crystal, case, method, remark, isotropic ²⁷Al hyperfine coupling a [MHz], axial ²⁷Al hyperfine coupling b (A∥ = a + 2b) [MHz]
sapphire (Al2O3), "chlorine substituting for oxygen complexed with yttrium substituting for aluminum, charge +2, spin 1/2, about C1 symmetry, nucleus: Al with 6 O at 1.84 to 1.98 Å, 1.87 Å from the atom with the most spin", DD-PBE0 on HSE06 geometries, the isotropic part lacks core polarization, -18.3, 0.95
w-AlN, "hafnium substituting for aluminum complexed with a missing nitrogen atom, charge 0, spin 1, about Cs symmetry, nucleus: Al with 3 N at 1.89 to 1.92 Å, 2.84 Å from the atom with the most spin", PBEsol on HSE06 geometries, the isotropic part lacks core polarization, 81.2, 7.51